DFT results

formula  symmetry  method  (ρλ)_max (worst transport axis) [×10⁻¹⁶ Ω m²]  current spin polarization [%]
MoFe11C4  P1  r2SCAN  28.7  15
Ti12Al3Sb  Pmmm  r2SCAN  20.4  14